1. Ge3Si [P3m1, no. 156], point defect B_Si (site 1 of 2), substituted fraction x = 1/8: DFT-LDA (remark: doubtful: it includes the strain energy of another functional's geometry) substitution energy 0.88 eV
2. GaAl5As6 [Cm, no. 8], point defect Ge_As (site 2 of 6), substituted fraction x = 1/18: MACE-MPA-0 (machine-learned potential) substitution energy 1.40 eV
3. MgZnO2 [P-6m2, no. 187], point defect Cl_O (next to 3 Mg and 2 Zn), substituted fraction x = 1/16: SevenNet-0+D3(BJ) (machine-learned potential) substitution energy 3.63 eV
4. Zr2CN [R-3m], O substituting for N, 1 in 7: MACE-MPA-0 (machine-learned potential) substitution energy -1.92 eV
5. BaCu2As2 [I4/mmm, no. 139], point defect Sb_As, substituted fraction x = 1/10: GGA-PBEsol substitution energy 0.27 eV
6. TaWS3Se [P3m1, no. 156], point defect Te_Se (next to 3 W), substituted fraction x = 1/6: r2SCAN+D3(BJ) substitution energy 0.88 eV
7. TiSi2O6 [C222], Ga substituting for Ti, 1 in 4: MACE-MPA-0 (machine-learned potential) substitution energy 5.45 eV
8. Sb4S3Te3, Br substituting for S (5-fold site) in a sheet, 1 in 6: GGA-PBEsol (remark: doubtful: it includes the strain energy of another functional's geometry) substitution energy 0.14 eV